First-principles data

orthorhombic In2NAs (#31), (100) facet, 7.8 Å thin film by DFT-PBE => calculated lowest direct bandgap 0.747 eV